Simulation summary

crystal; symmetry; system; theory; remark; result
SiH4 adsorbed on Ru(10-15) precovered with 2.4 Me-amd per nm²; -; 1.69 nm² cell, Me-amd: N,N'-dimethylacetamidinate; rev-vdW-DF2; "an adsorbed state may be short-lived; only a state on top of the layer, and a chemisorbed one may have been missed; it may split as it lands"; length of the longest Si-H bond within the adsorbed species 1.50 Å
Pd interstitial in a-MoN; -; starting positions at the largest voids, after relaxation, mean over sites; RPBE on r2SCAN geometries; "the same calculation in r2SCAN missed its lab check; a learned potential made the glass; some hops end in hardly any well; the glass settled further at some sites; single hops understate the barrier to diffusion"; Em of the easiest single hop 1.09 eV
cubic GaP; -; Si_{Ga}-V_{P} complex, charge -1, spin 1/2, about C1 symmetry, nucleus: Ga with 3 P at 2.39 to 2.41 Å, with the most spin; DD-PBE0 on HSE06 geometries; "a lower, rearranged state exists; the isotropic part lacks core polarization"; "Fermi contact term for ⁶⁹Ga 2179 MHz; ⁶⁹Ga anisotropic hyperfine parameter b (A∥ = a + 2b) 66.3 MHz"
a single Bi adatom on bare Ge(100), with buckled dimers (p(2×2)); -; unreacted with the surface; PBEsol; "the same calculation in r2SCAN+rVV10 missed its lab check; may include a change of the surface itself"; adsorption energy relative to the isolated gas-phase atom (positive = exothermic) 2.62 eV
pristine (101) facet of anatase TiO2; -; intact adsorbed SiH2I2, adsorbed at a surface density of 0.86 × 10¹⁴ per cm²; r2SCAN on r2SCAN+rVV10 geometries; at best metastable, as a reacted form is lower; adsorbate-induced vacuum level shift relative to the adsorbate-free surface -0.60 eV
amorphous In-Ga oxide (In:Ga = 2:1); -; "O atom (bonded to 2 In and 1 Ga; 3.46 Å from the defect) at interstitial H (charge -1; as a hydroxyl; nearest metals Ga at 2.5 Å, In at 2.5 Å, In at 2.9 Å, In at 2.9 Å and Ga at 2.9 Å)"; LAK on r2SCAN geometries; "such values missed their lab check; a learned potential made the glass; metals trap two of the electrons, and in HSE06 such forms are almost never as stable as charge +1; includes a lasting rearrangement of the glass"; C_Q (e²qQ/h) of ¹⁷O 3.46 MHz
cluster-model (Si10, H-capped, (100)-like) edge SiH2-Si bond under oxidation by peracetic acid (PAA) with HF in aqueous solution; -; multi-step oxidation pathway, 3 extra explicit waters, 1 mol L⁻¹ pre-associated etchant; LC-ωPBE-D3(BJ)/SMD//B3LYP-D4; this method missed its lab check; "relative Gibbs energy of the pre-reactive complex (25 °C, separated reactants as zero) 18.4 kJ/mol; ΔG_TS1 relative to the sum of the isolated reactants (Si–O bond making, T = 25 °C) 116.0 kJ/mol; Gibbs energy of the addition intermediate at 25 °C measured from the isolated reactants 109.2 kJ/mol; Gibbs free energy change from the free reactants to the second transition state (Si–O bond forms as the Si–Si and O–O bonds break) at 25 °C 142.2 kJ/mol; ΔGPC relative to isolated reactants (T = 25 °C) -440.9 kJ/mol"
wet-chemical Si-H bond oxidation by aqueous H2O2 in a SiH(SiH3)2-H cluster representing silicon; -; 1 further explicit water, etchant at 1 mol/L, an alternative to the lowest path found, one-step oxidation; ωB97M-V/SMD//B3LYP-D4; this method missed its lab check; effective activation Gibbs energy at 25 °C (maximum rise above the lowest preceding minimum, reactants included) 157.6 kJ/mol
amorphous Si3N4 with 4.3 NH2/nm² and 4.3 NH/nm²; -; band of the Si-N stretch of NH2 bonded to Si (2 modes per cell) at the reacting site after the step N-H* + Hf(NMe2)4 → N-Hf(NMe2)3* + HNMe2, cell covering 1.2 square nanometres; rev-vdW-DF2; "not checked against measurements; one small patch, and a learned potential made the glass; the product may have lower forms"; IR intensity per cell with the field normal to the surface 26 km/mol
wurtzite GaN; -; Os_{Ga}, charge +2, spin 1/2, about Cs symmetry, nucleus: Ga with 4 N at 1.91 to 2.05 Å, 3.21 Å from the atom with the most spin, mean of 2 alike; HSE06; -; "e²qQ/h for ⁶⁹Ga 33.9 MHz; nuclear quadrupole coupling asymmetry η 0.17; integrated spin magnetization in the atom's Voronoi volume 0.011 electrons; integrated s spin density inside the atomic PAW sphere 0.003 electrons; p-orbital spin population in the atom's PAW sphere 0.009 electrons; d-projected spin magnetization within the atom's PAW sphere 0.002 electrons"
the reaction Al(dmap)Cl* → AlCl* + dmap* on Al/Cu-terminated θ-CuAl2(101); -; dmap: 1-dimethylamino-2-propoxide; optB88-vdW//rev-vdW-DF2; the same calculation in rev-vdW-DF2 missed its lab check; activation energy (Ea) relative to the adsorbed reactant state 1.39 eV
reaction Rh(EtCp)(cod)* → Rh(cod)* + (EtCp)* on Rh(111) precovered with 10.2 H per nm²; -; 1.57 nm² cell, cod: 1,5-cyclooctadiene; RPBE//rev-vdW-DF2; "the path may rise further; any barrier to entering the layer is left out; only an estimate, as no saddle converged"; energy of the activated complex relative to the reactant in the gas phase 1.19 eV
a Ga dangling bond (backed by three N) with added SH near the interface of Si3N4 on the polar faces of GaN; -; 0.6 Å into the GaN from interface 1, the Ga face, (0001), of GaN against Si3N4; HSE06; one site in one model; net spin moment, q = 0 0.00 Bohr magnetons
Co; P63/mmc; cleavage through a sheet of Ir on Co sites in the (0001) plane, 4.78 Ir per nm² or 1 per 4 primitive cells of the plane, neutral cell, cut between atomic planes 1.98 Å apart; r2SCAN on rescaled PBEsol geometries; the same calculation in PBEsol missed its lab check; "segregation energy per Ir atom from the bulk to the relaxed fracture surface (negative for an embrittler) -0.20 eV; relative change in relaxed work of separation with respect to the pure crystal -3.4 %"
diffusion of the pair of substitutional S and a vacancy on Al sites along the coincidence interface of Al3Sc(111) with Ta-terminated WC-type TaN(0001); -; 1:4 coincidence cell, rotation angle 0°, TaN strained by -1.6% and -1.6%; RPBE; "the same calculation in r2SCAN missed its lab check; an idealized interface"; energy change on moving the defect from bulk Al3Sc to the boundary (negative if energetically favourable) -0.04 eV
amorphous Zr2Al2O7; -; reaction Zr-O + NH3 → Zr-NH2 + H-O of one molecule with one Zr-O bond, at one 2.03 Å bond picked for a low transition state and for a low product, with the attacked Zr bonded to 7 O, and the leaving O to 1 Al and 2 Zr at angles of 104° and 129° to the bond; r2SCAN+rVV10; "not checked against measurements; a learned potential made the glass; other bonds change too; the search is unsure in glasses with a metal"; insertion energy of the intact molecule from the gas phase to a site beside the bond in the empty glass -0.33 eV
adsorbate-free monoclinic HfO2(001) surface; -; ordered monolayer of the alcohol C10H5F17O (R-OH → RO* + H*, R = 1H,1H,2H,2H-perfluorodecyl, H* on a surface anion), coverage 2.53 molecules nm⁻², 2 per surface cell; rev-vdW-DF2; "this kind of calculation missed its lab check; such changes were mostly too negative; the surface may rebuild to a lower form"; change in work function after coating, taken as the vacuum-level step with band bending neglected -0.85 eV
amorphous InGaZnO4; -; "O atom (bonded to 1 In, 2 Ga and 1 Zn; 2.47 Å from the defect) at an O vacancy with one H 2.6 Å away (charge -1; as H on metal; the missing O was bonded to 1 In, 1 Ga and 1 Zn; the metals nearest to the vacant site are In at 1.5 Å, Ga at 1.6 Å, Ga at 2.6 Å, Ga at 3.5 Å and Ga at 3.6 Å)"; LAK on r2SCAN geometries; "such values missed their lab check; a learned potential made the glass; the structure isn't a minimum in HSE06; metals trap two of the electrons, and in HSE06 such forms are almost never as stable as charge +1"; C_Q (e²qQ/h) of ¹⁷O 1.84 MHz
otherwise H-passivated (110) surface of Si; -; band of the antisymmetric Sn-Cl stretch of Cl bonded to Sn (2 modes per cell) at the reacting site after the step SnCl4(g) → SnCl3* + Cl* (at two bonded surface atoms (bare Si and bare Si)), cell covering 1.3 square nanometres; r2SCAN+rVV10; "not checked against measurements; the product may have lower forms"; IR intensity per cell with the field normal to the surface 5.8 km/mol
α-cristobalite SiO2(101) with 4.9 single silanols per nm²; -; "band of the twist of CH2 bonded to C and O (mixed with the rock of CH3 bonded to C; one mode per cell) at the reacting site after the step O-H* + SiMe3(OEt) → O-SiMe2(OEt)* + CH4, 1.6 nm² cell"; r2SCAN+rVV10; the product may have lower forms; contrib. of named motion to band 79 %
CuBr in its bulk form; F-43m; etch reaction CuBr(s) + Hhfac(g) → Cu(hfac)(g) + HBr(g); RPBE//r2SCAN+rVV10; only r2SCAN+rVV10 has a lab check's verdict; overall reaction energy, normalised to the number of atoms removed 1.72 eV
(110) face of bare tantalum; -; ordered monolayer of the thiol C12H10S (R-SH → RS* + ½ H2, R = biphenyl-4-yl); BEEF-vdW on rev-vdW-DF2 geometries; "not checked against measurements; a small difference, which magnifies errors"; grafting energy per additional molecule between grafting densities of 4.35 and 5.21 nm⁻² (negative = favourable) 0.6 eV
BAs; F-43m; equitriaxial tensile stress state; r2SCAN; -; "interatomic distance of the most elongated B-As neighbor pair at 0% average linear strain 2.072 Å; interatomic distance of the most elongated B-As neighbor pair at 0.8% average linear strain 2.089 Å; interatomic distance of the most elongated B-As neighbor pair at 2% average linear strain 2.114 Å; interatomic distance of the most elongated B-As neighbor pair at 4% average linear strain 2.155 Å; interatomic distance of the most elongated B-As neighbor pair at 6% average linear strain 2.197 Å; interatomic distance of the most elongated B-As neighbor pair at 8% average linear strain 2.238 Å"
Ca interstitial in a-Al3O3N; -; charge state +2, averaged over cells; DD-PBE0 on r2SCAN geometries; "not checked against measurements; a learned potential made the glass; the glass settles at the lowest site, which raises the barrier"; Em (10 Å, from lowest-energy site) 3.02 eV
tetragonal MoSi2(110) ∥ α-quartz SiO2(0001) (O-terminated) coincidence interface with B on an Si site; -; interfacial solute density of one atom per 1.59 nm², 9:7 surface cells in coincidence at 19°, SiO2 side strained by 4.4% and 4%; r2SCAN; "not checked against measurements; an idealized interface, with no sites tried inside the SiO2; the partner has distorted; the fracture surfaces are metastable; a lower, rearranged form isn't counted; the conductor would break within itself first; the bare oxygen-rich face may have a lower form"; free-surface segregation energy from a substitutional site in bulk MoSi2 (negative if bound), solute on the MoSi2 fracture surface -1.08 eV
a-InZnO (In:Zn = 1:2); -; O atom (bonded to 4 In at 2.06 to 2.25 Å), quenched sample no. 6, free of defects; LAK on r2SCAN geometries; "such values missed their lab check; a learned potential made the glass"; C_Q (e²qQ/h) of ¹⁷O -2.63 MHz
heavily doped GaAs (F-43m) with 3.12% substitution of As by Sb ([Sb] = 6.9×10²⁰ cm⁻³); -; neutral dopants in a periodic supercell, undoped r2SCAN lattice parameters; r2SCAN; -; "mean Δa/a0 (free cell) 0.265 %; ratio of linear lattice strain to dopant concentration, ε/N 3.85 Å³"
bare hexagonal La2O3(0001); -; "F atom (in F4S; bonded to S; F-S 1.58 Å) of reacted SF6 (split into F4S (on La) and 2 × F (on La)), coverage 0.83 per nm²"; r2SCAN ΔSCF on r2SCAN+rVV10 geometries; "not checked against measurements; other products may be lower"; initial-state contribution to the F 1s core-level shift relative to F bonded to S in gas-phase SF6 -0.26 eV
CdTe; F-43m; one-dimensional strain normal to (100), laterally clamped; r2SCAN; past the first instability in r2SCAN; "strain energy at 45% tensile strain 760.9 meV/atom; strain energy at 48% tensile strain 838.6 meV/atom; strain energy at 51% tensile strain 916.4 meV/atom; strain energy at 54% tensile strain 994.0 meV/atom; strain energy at 57% tensile strain 1070.7 meV/atom"
clean (111) surface of aluminum; -; "Cu atom (in C5H7CuO2; bonded to O, and to 3 Al of the surface) of the adsorbed product of the step Cu(acac)2 → Cu(acac)* + acac*, adsorbed at a surface density of 0.91 × 10¹⁴ per cm²"; RPBE ΔSCF on r2SCAN+rVV10 geometries; "not checked against measurements; the product may have lower forms; less sure for a transition metal in a compound"; core-level Cu 2p3/2 binding-energy shift (relative to Cu bonded to 2 O and 2 C in gaseous Cu(hfac)(vtms), after adding the adsorbate-free surface's work function) -2.60 eV
ordered Hf0.5Zr0.5O2; Pc; F_{O}-W_{Hf} complex, polar orthorhombic phase, Hf and Zr in alternate (001) planes, charge 0, spin 3/2, on the O site with 2 Hf and 1 Zr at a mean 2.11 Å, about C1 symmetry, nucleus: O with 1 Hf at 2.04 Å and 2 Zr at 2.04 to 2.15 Å, 2.8 Å from the atom with the most spin; HSE06; -; "¹⁷O HFC principal value Aii (lowest in magnitude) -9.12 MHz; ¹⁷O A-tensor eigenvalue of intermediate magnitude -9.21 MHz; largest-magnitude principal value of the ¹⁷O hyperfine tensor -12.4 MHz; core-polarisation term of the isotropic ¹⁷O HFCC 0.54 MHz"
single oxygen vacancy near the interface between (100)-oriented orthorhombic HfO2 and the amorphous SiO2 beneath it; -; 1.8 Å on the HfO2 (orthorhombic) side of interface 1, site bonded to 3 hafnium atoms; HSE06; "one site in one model; a metastable level; the defect moves or rebonds away from this site; this method missed its lab check; includes rebonding"; "Franck–Condon level for the +1 → +2 charge change, measured up from the VBM of orthorhombic HfO2 2.06 eV; mass-weighted structural difference between the equilibrium geometries in charge states +2 and +1 16.4 amu^½ Å"